DFT results

Crystal, Space group, System, Method, Remark, Result
AlAs, -, "hydrogen–carbon defect pair (Hᵢ–C_As), orthorhombic C_2v center, charge q = -2", RPBE at r2SCAN's lattice, -, "H–Al separation averaged over 2 neighbours of the defect's hydrogen atom (64-site supercell, single-k-point sampling) 1.817 angstrom; C–Al separation averaged over 4 neighbours of the defect's carbon atom (64-site supercell, single-k-point sampling) 2.004 angstrom"
Si₂W, I4/mmm, interstitial iron atom, RPBE on r2SCAN geometries, not checked against measurements; may not be converged with the cell's size, Fe defect formation energy (reference: elemental bulk Fe) 3.12 eV
bare (111) surface of cubic bixbyite In₂O₃, -, "C atom (bonded to N and 2 C) of intact adsorbed aniline, surface concentration Γ = 0.56 nm⁻²", PBEsol ΔSCF on r2SCAN+rVV10 geometries, not checked against measurements, C 1s core-level shift relative to C bonded to N and 2 C in gas-phase aniline 0.31 eV
Si₀.₅Ge₀.₅(100)-2×1 passivated with one chlorine atom per dimer atom, -, "recoil ejection of GeCl from the surface, kick 50° from the outward normal at a random open azimuth to the group GeCl as a whole, which has 2 Ge-Ge and 1 Ge-Si bonds to the surface and whose Ge lies 2.05 Å below the highest atom, 1.22 nm² cell at 0 K", HSE06 on r2SCAN geometries, not checked against measurements, "E_removal (neutral GeCl to infinite separation, unrelaxed) 5.11 eV"
"amorphous multicomponent oxide with In, Ga and Zn cations in a mole ratio of 2:1:1", -, metal with a share of the trapped electrons at an O vacancy (charge 0), r2SCAN, such values missed their lab check; a learned potential made the glass; some sites may ionize in a larger cell, "highest gallium-71 quadrupolar coupling magnitude C_Q across 21 sites where the atom is gallium 31.3 MHz; site-to-site variation (1σ) in the magnitude of the ⁷¹Ga nuclear quadrupole coupling constant C_Q among 21 gallium sites 5.2 MHz; average absolute C_Q of ⁷¹Ga, 18 sites with 3 O neighbours 19.9 MHz; average absolute C_Q of ⁷¹Ga, 3 sites with 4 O neighbours 16.3 MHz"
"amorphous multicomponent oxide with In, Ga and Zn cations in a mole ratio of 1:1:4", -, "O atom (bonded to 1 In, 1 Ga and 2 Zn; 2.95 Å from the defect) at an O vacancy holding one H (charge +1; as H on metal; the missing O was bonded to 1 In, 1 Ga and 2 Zn; nearest metals Ga at 1.8 Å, Zn at 2.0 Å, In at 2.5 Å, Zn at 2.6 Å and Ga at 3.2 Å)", LAK on r2SCAN geometries, such values missed their lab check; a learned potential made the glass, ¹⁷O QCC (C_Q) -2.48 MHz
Fe substituting for Ga near the a-Al₂O₃/a-InGaZnO₄ interface, -, "0.4 Å from interface 2 in a-InGaZnO₄, coordinated by 5 O", HISS, one site in one model; the glass itself may hold the carrier, thermodynamic transition level ε(0/-1) relative to the valence band maximum of amorphous InGaZnO₄ 3.18 eV
VSi2, P6222, "C trapped at a vacancy of V, C next to 4 Si and 1 V", PBEsol on rescaled r2SCAN geometries, not checked against measurements, "interstitial C–vacancy binding energy without zero-point correction (positive = attractive) 0.76 eV; E_b(C–vacancy) for interstitial C (positive = bound, incl. r²SCAN ZPE) 0.76 eV"